- PtCu5Al2 (Pbam): r2SCAN magnetic moment 0.00 μB/atom
- Ag7ZnAu8F32 (I422): PBE0 magnetic moment 0.02 μB/atom
- CdGe2O5 (P-1): r2SCAN magnetic moment 0.00 μB/atom
- Mn17Fe12 (I-43m): r2SCAN magnetic moment 0.21 μB/atom
- ScSbTe3 (Pnma): r²SCAN+rVV10 magnetic moment 0.00 μB/atom
- Tl3SbS3 (R3m): r²SCAN+rVV10 magnetic moment 0.00 μB/atom
- Ba3Ta6Si4O26 (P-62m): r2SCAN magnetic moment 0.00 μB/atom
- MnNbSe5 (P21/m): r²SCAN+rVV10 (remark: the magnetic order is undecided) magnetic moment 0.53 μB/atom
- LiLa4AlO8 (Cmmm): r2SCAN magnetic moment 0.00 μB/atom
- CaAs2P (P-1): r2SCAN magnetic moment 0.00 μB/atom
- Mg8Be7SnTe16 (I-4): HSEsol magnetic moment 0.00 μB/atom
- NaPb31Se32 (Pm-3m): r²SCAN+rVV10 magnetic moment 0.00 μB/atom